1. LiBaAs (space group P-6m2): G0W0 with spin-orbit coupling calculated band gap Eg 1.41 eV
2. NiPtF6 (space group Fm-3m): DFT-HSE06 calculated band gap Eg 3.73 eV
3. NaLuZnWO6 (space group P2_1): r2SCANh calculated band gap Eg 4.58 eV
4. SrGaS3 (space group C2): r2SCAN+rVV10 calculated band gap Eg 1.71 eV